{"compound": "Hf2V3Rh", "space_group": "R-3m", "system": "neutral vanadium on the Rh site, simulation box of 24 atoms", "method": "MS0", "N(E) within ~0.4 eV of EF [states/eV per atom]": 1.140}
{"compound": "Zr4RhGe", "space_group": "I422", "system": "Hf_Zr center, 1/16 substitution", "method": "HSEsol", "N(E) within ~0.4 eV of EF [states/eV per atom]": 0.747}